* CF4 at the CH3-terminated Si(111) surface, one CH3 per topmost Si, non-dissociative adsorption, θ = 0.87 nm⁻²: rev-vdW-DF2//r2SCAN+rVV10 (remark: not checked against measurements) E_slab+ads − E_slab − E_ads,free -0.12 eV
* CoCp2 adsorbed on bare α-Al2O3(0001), non-dissociative adsorption, θ = 0.73 nm⁻²: HSE06-D3//r2SCAN+rVV10 (remark: not checked against measurements; partly dissociated, with a bond stretched by over 18%; a dense layer's value rather than a lone molecule's) E_slab+ads − E_slab − E_ads,free -1.97 eV
* RuCp2 adsorbed on amorphous HfO2 with 6.7 F per nm², non-dissociative adsorption, θ = 0.84 nm⁻²: RPBE-D3//r2SCAN+rVV10 (remark: not checked against measurements; one small patch, and a learned potential made the glass; the surface is metastable, as it has a lower form) E_slab+ads − E_slab − E_ads,free -1.02 eV
* surface-bound SiF2I2 on silicon-terminated tetragonal MoSi2(112): r2SCAN+rVV10//rev-vdW-DF2 (remark: the same calculation in rev-vdW-DF2 missed its lab check) chemisorption or physisorption energy (negative if bound) -0.56 eV, formation energy referenced to gas-phase HF, SiH4, HI and H2 -4.55 eV
* AlCl3 adsorbed on the Al/Rh-terminated RhAl(110) surface: rev-vdW-DF2 (remark: this method missed its lab check) chemisorption or physisorption energy (negative if bound) -1.94 eV, E_f [reference phases: Al(s), HCl(g), H2(g)] -4.94 eV
* CH3CHCH2 adsorbed on the Co/Si-terminated CoSi2(110) surface: optB88-vdW//rev-vdW-DF2 (remark: the same calculation in rev-vdW-DF2 missed its lab check) chemisorption or physisorption energy (negative if bound) -1.45 eV, ΔE_form (ref. CH4(g) and H2(g)) 1.35 eV
* SiH3CH3 on the (111) surface of copper: rev-vdW-DF2 (remark: this method missed its lab check) chemisorption or physisorption energy (negative if bound) -0.39 eV, ΔE_f (vs. CH4(g), SiH4(g), H2(g)) -0.15 eV
* HCl adsorbed on 4H-SiC(0001), with one OH on each top Si atom, coverage 1.02 per nm², intact: RPA+rSE@PBEsol//r2SCAN+rVV10 (remark: not checked against measurements; an idealized termination) E_slab+ads − E_slab − E_ads,free -0.26 eV
* C2F6/α-cristobalite SiO2(101), single-silanol density 4.9 nm⁻², non-dissociative adsorption, θ = 0.61 nm⁻²: r2SCAN+rVV10 (remark: this method missed its lab check) E_slab+ads − E_slab − E_ads,free -0.32 eV
* O2/GaN(10-10) adsorption system with a bare substrate, non-dissociative adsorption, θ = 1.01 nm⁻²: ωB97M-V//r2SCAN+rVV10 (remark: not checked against measurements) E_slab+ads − E_slab − E_ads,free -0.84 eV
* Br* on clean Ru(0001), areal density of adsorbates: 0.99 nm⁻²: rev-vdW-DF2 (remark: the same calculation in r2SCAN+rVV10 missed its lab check) E_slab+ads − E_slab − E_ads,free -3.79 eV, E_ad referenced to 0.5 Br2 -2.55 eV
* TiCpCl3 adsorbed on Si-terminated C54-TiSi2(111) precovered with 7.3 CH3 per nm², 1.36 nm² cell: r2SCAN+rVV10//rev-vdW-DF2 (remark: the same calculation in rev-vdW-DF2 missed its lab check on clean surfaces; the surface itself rearranges; the layer rearranges into a lower form than its reference; may include a further rebuilding of the surface) chemisorption or physisorption energy (negative if bound) -0.64 eV, shift in adsorption energy vs. the clean surface (positive if weaker) -0.04 eV
* atomic F adsorbed on hydroxylated β-Ga2O3(010), with 5.8 terminal OH and 5.8 bridging OH per nm², areal density of adsorbates: 0.73 nm⁻²: rev-vdW-DF2//r2SCAN+rVV10 (remark: not checked against measurements; a bond of the surface opens) E_slab+ads − E_slab − E_ads,free -2.42 eV, E_ad referenced to 0.5 F2 -1.24 eV
* Al(CH3)3 adsorbed on Rh(111) with a precoverage of 3.0 CH3 nm⁻², cell cross-section 1.01 nm^2: rev-vdW-DF2 (remark: this method missed its lab check on clean surfaces; the search may have missed a lower arrangement of the layer) chemisorption or physisorption energy (negative if bound) -2.10 eV, shift in adsorption energy vs. the clean surface (positive if weaker) 0.12 eV
* C6H6 on the (321) surface of molybdenum: RPBE//rev-vdW-DF2 (remark: the same calculation in rev-vdW-DF2 missed its lab check) chemisorption or physisorption energy (negative if bound) -0.96 eV, ΔE_form (ref. CH4(g) and H2(g)) 6.04 eV
* CH3C(CH2)CH3 on the Al-terminated (001) surface of θ-phase CuAl2: optB88-vdW//rev-vdW-DF2 (remark: the same calculation in rev-vdW-DF2 missed its lab check) chemisorption or physisorption energy (negative if bound) -1.04 eV, ΔE_form (ref. CH4(g) and H2(g)) 2.23 eV
* atomic F adsorbed on Ir(111), with a quarter layer of O in fcc hollows (2×2), coverage 0.98 per nm²: vdW-DF2 (remark: not checked against measurements) E_slab+ads − E_slab − E_ads,free -3.51 eV, E_ad referenced to 0.5 F2 -2.60 eV
* SiH(NMe2)3 adsorbed on bare Ge(100), with buckled dimers (p(2×2)), non-dissociative adsorption, θ = 0.78 nm⁻²: ωB97M-V//r2SCAN+rVV10 (remark: the same calculation in r2SCAN+rVV10 missed its lab check) E_slab+ads − E_slab − E_ads,free -1.83 eV
* Pt(MeCp)Me3 adsorbed on bare bixbyite Y2O3(111), non-dissociative adsorption, θ = 0.52 nm⁻²: rev-vdW-DF2//r2SCAN+rVV10 (remark: not checked against measurements; partly dissociated, with a bond stretched by over 18%) E_slab+ads − E_slab − E_ads,free -1.11 eV
* CO on a suspended single layer of WS2, non-dissociative adsorption, θ = 0.72 nm⁻²: HSE06-D3//r2SCAN+rVV10 (remark: not checked against measurements) E_slab+ads − E_slab − E_ads,free -0.17 eV
* NH3 on the fluorinated (001) surface of monoclinic ZrO2 carrying 7.5 bridging F atoms per nm², non-dissociative adsorption, θ = 0.93 nm⁻²: ωB97M-V//r2SCAN+rVV10 (remark: not checked against measurements) E_slab+ads − E_slab − E_ads,free -1.48 eV
* SiH2Cl2 on a suspended single layer of WSe2, non-dissociative adsorption, θ = 0.66 nm⁻²: HSE06-D3//r2SCAN+rVV10 (remark: not checked against measurements) E_slab+ads − E_slab − E_ads,free -0.57 eV
* Hf(OtBu)4 adsorbed on β-Si3N4(0001) with 6.0 F and 6.0 NH per nm², coverage 0.67 per nm², intact: HSE06-D3//r2SCAN+rVV10 (remark: not checked against measurements) E_slab+ads − E_slab − E_ads,free -0.91 eV
* WCl3 adsorbed on W(110): rev-vdW-DF2 (remark: this method missed its lab check; some starts fell apart, so it may be short-lived) chemisorption or physisorption energy (negative if bound) -5.78 eV, E_f [reference phases: W(s), HCl(g), H2(g)] -3.81 eV